Computed values

At the transition-state theory on r2SCAN+rVV10 level, the reaction C2H3O2* + H2O → AcOH + OH* at a full inhibitor layer of acetic acid (bound by AcOH + OH* → C2H3O2* + H2O; 0.7 per nm²) on methylated amorphous SiO$_2$ with 2.8 Si-CH$_3$/nm² and 1.4 OH/nm² (model of SiOCH) (1.45 nm² slab cell, gas phase at 10 Pa) (remark: this method missed its lab check on layers' densities and losses; one patch of a glass that a learned potential made; the slab may have a lower form) shows a Arrhenius activation energy of the reaction from the adsorbed state (250 °C) of 0.40 eV, a log10 of the prefactor of the reaction from the adsorbed state in s⁻¹ (250 °C) of 10.2, a log10 of the rate constant of the reaction from the adsorbed state in s⁻¹ (250 °C) of 6.3, a log10 of the reverse rate constant in s⁻¹ (250 °C) of 7.4 and a log10 of the reaction probability per collision (250 °C) of -4.9.